formula  symmetry  system  theory  result
(001) Pd4PtRh surface  C2/m  4.2 Å film  DFT (PBEsol)  density of states within about 0.2 eV of the Fermi level 2.219 states/eV per atom
NbZr2  P4/nmm  -  r²SCAN+SOC  density of states within about 0.2 eV of the Fermi level 1.384 states/eV per atom
TiTaSi2  R-3m  -  BLYP  density of states within about 0.2 eV of the Fermi level 0.622 states/eV per atom; mean Fermi velocity 3.936 10⁵ m/s
PtCaAs  P-6m2  -  DFT (PBEsol)  density of states within about 0.2 eV of the Fermi level 0.439 states/eV per atom; mean Fermi velocity 6.291 10⁵ m/s
HfTaB4  P6/mmm  -  hybrid DFT (HSE06)  density of states within about 0.2 eV of the Fermi level 0.182 states/eV per atom
(010) Ga3Co4Hf2 surface  C2/m  4.3 Å film  hybrid DFT (HSE06)  density of states within about 0.2 eV of the Fermi level 0.213 states/eV per atom; spin polarisation near the Fermi level 75.81 %; largest spin moment on one atom 1.596 μB
Heusler ScPd2Al  Fm-3m  (110) surface, 6.7 Å film  hybrid DFT (HSE06)  density of states within about 0.2 eV of the Fermi level 0.561 states/eV per atom
(111) L12 Al3Dy surface  -  9.7 Å film  DFT (r2SCAN)  density of states within about 0.2 eV of the Fermi level 1.355 states/eV per atom; spin polarisation near the Fermi level -65.00 %; largest spin moment on one atom 4.813 μB
Sn4PSe3  I4/mmm  (100) surface, 8.7 Å film  DFT (LDA)  density of states within about 0.2 eV of the Fermi level 0.327 states/eV per atom
(0001) WCa3N3 surface  P63/m  5.0 Å film  N12  density of states within about 0.2 eV of the Fermi level 0.676 states/eV per atom
(101) Pd4Te surface  P-421c  7.9 Å film  DFT (LDA)  density of states within about 0.2 eV of the Fermi level 0.801 states/eV per atom
(101) Pb2AlZr5 surface  I4/mcm  12.3 Å film  r²SCAN+rVV10  density of states within about 0.2 eV of the Fermi level 0.955 states/eV per atom
(110) ZrHf2Mg surface  P4mm  4.4 Å film  rev-vdW-DF2  density of states within about 0.2 eV of the Fermi level 1.183 states/eV per atom
YC  C2/m  (010) surface, 7.0 Å film  DFT (PBEsol)  density of states within about 0.2 eV of the Fermi level 0.683 states/eV per atom
W3V4  I4/mmm  -  optB88-vdW  density of states within about 0.2 eV of the Fermi level 0.992 states/eV per atom
RuCoNi  I4mm  -  hybrid DFT (HSE06)  density of states within about 0.2 eV of the Fermi level 0.382 states/eV per atom; spin polarisation near the Fermi level -22.79 %; largest spin moment on one atom 2.137 μB